Calculated properties

1. cubic YbWF6 (space group Fm-3m, #225): DFT-r2SCAN lowest zone-center optical phonon frequency (negative if imaginary) 30.04 1/cm
2. monoclinic As4S5 (tetraarsenic pentasulfide) (space group P2_1/m, #11): rVV10 (remark: without LO-TO splitting) highest-frequency Γ mode without LO–TO splitting 348 1/cm
3. TlBiF6 (space group R-3m): DFT-PBEsol (remark: doubtful: two programs disagree under PBEsol; without LO-TO splitting) highest-frequency Γ mode without LO–TO splitting 521 1/cm
4. Cs5K3S2Se2 (space group Cm), +1.2% uniaxial strain along [100]: DFT-PBEsol static dielectric constant ε_0 7.2